Simulation summary

| Formula | Case | Method | Remark | Result |
|---|---|---|---|---|
| a-Si₃N₄ with 4.3 NH₂/nm² and 4.3 NH/nm² | reaction [C2H3O2]* + MoCp2H2 → H* + [C2H3O2]MoH(C5H5)2 (MoCp2H2 = bis(cyclopentadienyl)dihydridomolybdenum) at a full inhibitor layer of acetic acid (bound by AcOH + NH2* → C2H3O2* + NH3; 4.3 per nm²), less one molecule per cell,, supercell area of 1.16 nm² | ωB97M-V//r2SCAN+rVV10 | not checked against measurements; its edge-sharing tetrahedra may be unusually reactive; one patch of a glass that a learned potential made; the slab has a lower form | reaction energy (from the separated reactants to the adsorbed products) 0.37 eV; reaction energy (from the separated reactants to the separated products) 1.59 eV |
| amorphous SiO₂ surface with an OH density of 4.1 nm⁻² | reaction O-H* + Ru(EtCp)(NC4H4) → O-Ru(EtCp)* + pyrrole (Ru(EtCp)(NC4H4) = (ethylcyclopentadienyl)(pyrrolyl)ruthenium) at a full inhibitor layer of (dimethylamino)trimethylsilane (bound by SiMe3(NMe2) + H* → SiC3H9* + C2H7N; 2.8 per nm²), cell footprint 1.45 nm², gas pressure set to 10 Pa | transition-state theory on HSE06-D3(BJ)//r2SCAN+rVV10 | not checked against measurements; one patch of a glass that a learned potential made; the slab has a lower form; with estimated vibrations | log10 of the net rate per site in s⁻¹, ignoring competing reactions (150 °C) -10.7; log10 of the net rate per site in s⁻¹, ignoring competing reactions (250 °C) -8.0; log10 of the net rate per site in s⁻¹, ignoring competing reactions (350 °C) -6.1 |
| clean TiN(100) | reaction [C2H6N]* + WCl5 → Cl* + [C2H6N]WCl4* at a full inhibitor layer of bis(dimethylamino)dimethylsilane (bound by SiMe2(NMe2)2 → SiC4H12N* + C2H6N*; 1.1 per nm²), cell footprint 1.78 nm², gas pressure set to 10 Pa | transition-state theory on rev-vdW-DF2//r2SCAN+rVV10 | not checked against measurements; from a constrained structure, not a true saddle; in the adsorbed product the ligand only bridges to the surface; its electronic state is in doubt; no saddle was found; other bonds change too; with estimated vibrations | log10 of the net rate per site in s⁻¹, ignoring competing reactions (250 °C) 4.1; log10 of the net rate per site in s⁻¹, ignoring competing reactions (400 °C) 4.0; log10 of the net rate per site in s⁻¹, ignoring competing reactions (550 °C) 4.0 |
| silicon (100)-(2×1) surface in which every dimer carries one OH group and one hydrogen atom (OH always on the same side of the row) | reaction Si-H* + RuCp2 → Si-Ru(C5H5)* + CpH (with further changes of bonds; RuCp2 = bis(cyclopentadienyl)ruthenium), supercell area of 1.18 nm² | rev-vdW-DF2//r2SCAN+rVV10 | r2SCAN+rVV10 missed its lab check on barriers | activation barrier (from the adsorbed state) 2.29 eV; transition-state energy (relative to the separated reactants) 1.50 eV |
| amorphous HfO2 with 6.7 OH per nm² | reaction Hf(NMe2)4 → HfC8H24N4(H)* (in which the surface's O-H bond parts, with what it took from the surface in brackets; Hf(NMe2)4 = tetrakis(dimethylamido)hafnium) at a full inhibitor layer of 1,2-ethanedithiol (bound by ethanedithiol + OH* → C2H5S2* + H2O; 3.3 per nm²), 1.19 nm² cell, gas at 10 Pa | transition-state theory on optB88-vdW//r2SCAN+rVV10 | not checked against measurements; one patch of a glass that a learned potential made; with estimated vibrations | log10 of the rate constant of the reaction from the adsorbed state in s⁻¹ (250 °C) 6.0 |
| pristine Ru(101̄0) | MoO2Cl2 adsorbed on a full inhibitor layer of aniline (bound by aniline → C6H6N* + ½ H2; 3.3 per nm²), supercell area of 0.92 nm² | optB88-vdW//r2SCAN+rVV10 | not checked against measurements; its electronic state is in doubt; r2SCAN+rVV10's magnetism here may be an artefact; the inhibitors move aside, over an unknown barrier | molecular adsorption energy (negative if bound) -1.38 eV |
| amorphous MoO₃, OH coverage 4.1 nm⁻² (native MoOx model) | reaction C6H6N* + H2 → aniline + H* at a full inhibitor layer of aniline (bound by aniline + OH* → C6H6N* + H2O; 2.7 per nm²), cell footprint 1.46 nm², gas pressure set to 10 Pa | transition-state theory on optB88-vdW//r2SCAN+rVV10 | r2SCAN+rVV10 missed its lab check on layers' densities and losses; a lower path may exist; a structure isn't fully relaxed; one patch of a glass that a learned potential made | Arrhenius activation energy of the reaction from the adsorbed state (250 °C) 1.87 eV; log10 of the rate constant of the reaction from the adsorbed state in s⁻¹ (250 °C) -8.2; log10 of the reverse rate constant in s⁻¹ (250 °C) 1.9; log10 of the reaction probability per collision (250 °C) -20.3 |
| pristine Co(0001) | tetrakis(dimethylamido)hafnium adsorbed on a full inhibitor layer of butylphosphonic acid (bound by BuPO3H2 → PC4H10O3* + ½ H2; 5.4 per nm²), less one molecule per cell,, supercell area of 1.47 nm² | r2SCAN+rVV10 | not checked against measurements | molecular adsorption energy (negative if bound) -0.61 eV |
| bare W(110) | reaction C9H13O3Si* + H2O → SiPh(OMe)3 + OH* at a full inhibitor layer of trimethoxy(phenyl)silane (bound by SiPh(OMe)3 → SiC9H13O3* + ½ H2; 1.3 per nm²), 1.48 nm² cell | optB88-vdW//r2SCAN+rVV10 | r2SCAN+rVV10 missed its lab check on layers' densities and losses; a higher saddle may lie on the way; crowded by its periodic images; some of the layer's molecules broke further as it was packed | transition-state energy (relative to the separated reactants) 0.06 eV |
| O-precovered Mo(110) (θ = 0.5 ML, threefold hollows, 2×1 structure) | reaction HfCl4 → HfCl3* + Cl* at a full inhibitor layer of aniline (bound by aniline → C6H6N* + ½ H2; 3.9 per nm²), less one molecule per cell,, cell footprint 1.82 nm², gas pressure set to 10 Pa | transition-state theory on optB88-vdW//r2SCAN+rVV10 | not checked against measurements; from a constrained structure, not a true saddle; the top may be a constrained point on the way into the layer; with estimated vibrations | Arrhenius activation energy of the reaction from the adsorbed state (250 °C) 0.51 eV; log10 of the rate constant of the reaction from the adsorbed state in s⁻¹ (250 °C) 7.2; log10 of the reverse rate constant in s⁻¹ (250 °C) 5.1; log10 of the forward rate per site in s⁻¹, ignoring the reverse reaction (250 °C) 1.2 |
| pristine Cu(111) | reaction Ru(tmm)(CO)3 → Ru(tmm)(CO)2* + CO* (Ru(tmm)(CO)3 = tricarbonyl(trimethylenemethane)ruthenium) at a full inhibitor layer of butanoic acid (bound by nPrCOOH → C4H7O2* + ½ H2; 6.1 per nm²), supercell area of 1.48 nm² | rev-vdW-DF2//r2SCAN+rVV10 | not checked against measurements; a product has no bond to the surface, and might desorb; a surface atom is drawn up, over an unknown barrier; the inhibitors move aside, over an unknown barrier | reaction energy (from the separated reactants to the adsorbed products) 2.33 eV |
| Ge(100)-(2×1), with one H on each dimer atom | reaction aniline → NHPh* + H* (by N-H scission), 1.28 nm² cell | HSE06-D3(BJ)//r2SCAN+rVV10 | not checked against measurements | reaction energy (from the separated reactants to the adsorbed products, with the surface annealed) -0.05 eV |